Simulation summary

Formula; Symmetry; Functional; Distance to the next valence band of its spin [eV]
TlBa2LaCu2O7; Pmm2; DFT-r2SCAN; 0.00